- amorphous indium-gallium oxide (1:5 In:Ga), O atom (neighbours Ga at 1.88 Å (which has 4 O), Ga at 1.91 Å (4 O), In at 2.14 Å (5 O)), defect-free, quenched sample 8, 1 eV broadening, energy scale calibrated to ZnO's measured peak: r2SCAN with half a core hole (remark: such values missed their lab check; a learned potential made the glass) onset of the O K-edge absorption (where the cross-section reaches 0.25 Mb) 532.51 eV, centroid of the O K-edge absorption (over 528 to 548 eV) 538.80 eV, peak energy of the O K-edge absorption (1st of 2 peaks) 534.9 eV, peak energy of the O K-edge absorption (2nd of 2 peaks) 538.2 eV
- amorphous InGaZnO4 of low density (5.24 g/cm³), O atom (neighbours Ga at 1.87 Å (which has 4 O), Zn at 1.89 Å (3 O), Zn at 2.06 Å (4 O), Zn at 2.12 Å (4 O); 3.26 Å from the defect) at an O vacancy (charge +2; the missing O was bonded to 2 Ga and 2 Zn; nearest metals Zn at 1.8 Å, Zn at 2.5 Å, Ga at 2.5 Å, Ga at 2.6 Å and Zn at 3.5 Å), 1 eV broadening, energy scale calibrated to ZnO's measured peak: r2SCAN with a full core hole (remark: such values missed their lab check; a learned potential made the glass; includes a lasting rearrangement of the glass) onset of the O K-edge absorption (where the cross-section reaches 0.25 Mb) 532.18 eV, centroid of the O K-edge absorption (over 528 to 548 eV) 538.93 eV, peak energy of the O K-edge absorption (1st of 4 peaks) 534.6 eV, peak energy of the O K-edge absorption (2nd of 4 peaks) 537.6 eV, peak energy of the O K-edge absorption (3rd of 4 peaks) 540.0 eV, peak energy of the O K-edge absorption (4th of 4 peaks) 542.0 eV